Simulation summary

Compound  Symmetry  Functional  Result
Mn8Co13Sb8  F-43m, #216  r2SCAN  shear modulus 82 GPa; Young's modulus 207 GPa
CaYFeNbO6  P21, #4  r2SCAN  largest atomic moment 3.40 μB; magnetisation 0.00 T; lead of parallel spins over the best other order -5 meV per magnetic atom